Simulation summary

RPBE gives Cu-site P at the symmetric tilt grain boundary with (112) boundary plane and [1-10] tilt axis in θ-CuAl$_2$ (one impurity atom per 0.83 nm²) (remark: not checked against measurements) a solute segregation energy to the energetically preferred site from a substitutional site in bulk CuAl$_2$ (negative if bound) of -0.11 eV.